Simulation summary

| Compound | Space group | Case | Functional | Remark | Substitution energy E_sub [eV] |
|---|---|---|---|---|---|
| Rb2PtTe2 | C2/m | Bi substituting for Pt, 1 in 7 | PET-OMat-S (machine-learned potential) | - | 0.94 |
| L12 AuCu3 | - | calcium on the copper site (Ca_Cu), 1 in 24 | r2SCAN+SOC | - | 0.16 |
| hexagonal LaAg2Al3 | P6/mmm | zirconium on the lanthanum site (Zr_La), 1 in 9 | PBEsol | doubtful | 1.75 |
| tetragonal Mg2CdZn2Te5 | I-4m2 | copper on the magnesium site (Cu_Mg), 1 in 10 | HSE06 | doubtful: it includes the strain energy of another functional's geometry | 2.69 |
| triclinic InAl3B2As6 | P1 | gallium on the aluminum site (Ga_Al) (site 2 of 3), 1 in 6 | LDA | doubtful: it includes the strain energy of another functional's geometry | 0.33 |
| monoclinic TiS3 | P21/m | hafnium on the titanium site (Hf_Ti), 1 in 8 | HSE06+D3(BJ) | doubtful: it includes the strain energy of another functional's geometry | -0.94 |
| tetragonal Pt6AuSn | P4/mmm | gallium on the gold site (Ga_Au), 1 in 4 | HSE06 | - | -2.54 |
| tetragonal Sc2AgAl2 | P4/mbm | platinum on the silver site (Pt_Ag), 1 in 6 | SevenNet-l3i5 (machine-learned potential) | - | -2.03 |
| rhombohedral BaCuZnAl | R3m | cadmium on the aluminum site (Cd_Al), 1 in 8 | PBEsol | - | 0.35 |
| tetragonal Mg2HgZnTe4 | P-4m2 | cadmium on the zinc site (Cd_Zn), 1 in 4 | r2SCAN | - | -0.13 |
| tetragonal PbTiO3 | - | strontium on the titanium site (Sr_Ti), 1 in 8 | PET-OMat-S (machine-learned potential) | - | 4.74 |
| tetragonal CdHg2ZnS4 | I-42m | gallium on the zinc site (Ga_Zn), 1 in 4 | PET-OMat-S (machine-learned potential) | - | 0.17 |
| tetragonal Na2MnSnSe4 | I-4 | gallium on the tin site (Ga_Sn), 1 in 4 | PBEsol | - | -0.39 |
| tetragonal CdCr2S4 | I41/amd | antimony on the cadmium site (Sb_Cd), 1 in 4 | PET-OMat-S (machine-learned potential) | - | 1.92 |
| orthorhombic ZnGeN2 | Pna21 | Ag substituting for Zn, 1 in 8 | HSE06 | doubtful: it includes the strain energy of another functional's geometry | 4.10 |
| tetragonal TaNb2Mo3 | P4/mmm | vanadium on the niobium site, 1 in 8 | HSE06 | doubtful: it includes the strain energy of another functional's geometry | 0.27 |
| rhombohedral Pd3AuBi2Sb6 | R-3 | phosphorus on the bismuth site (P_Bi), 1 in 8 | r2SCAN | - | 0.05 |
| tetragonal YZr2N3 | I4/mmm | carbon on the nitrogen site (C_N) (next to 1 Y and 5 Zr), 1 in 15 | LDA | doubtful: it includes the strain energy of another functional's geometry | 2.48 |
| orthorhombic Ba2Au3CuAs4 | C222 | silver on the gold site (Ag_Au) (5-fold site), 1 in 9 | vdW-DF-cx | doubtful: it includes the strain energy of another functional's geometry | 0.23 |
| frankdicksonite (BaF2) | - | lutetium on the barium site (Lu_Ba), 1 in 8 | PET-OMat-S (machine-learned potential) | - | 1.40 |
| Pa3As4 | I-43d | Ge substituting for As, 1 in 16 | r2SCAN | - | 1.14 |
| Ta3ZnC2 | P63/mmc | B substituting for C, 1 in 16 | TM | doubtful: it includes the strain energy of another functional's geometry | 0.18 |
| hexagonal Co2Al5 | P63/mmc | rhenium on the cobalt site (Re_Co) (12-fold site), 1 in 8 | HSE06 | doubtful: it includes the strain energy of another functional's geometry | 0.49 |
| triclinic La2W2O9 | - | yttrium on the lanthanum site (Y_La) (site 1 of 2), 1 in 4 | HSE06 | - | 0.72 |